At the PBEsol level, Mo3Ni20B6 (space group Fm-3m) shows a V/N of 9.8 Å³ per atom.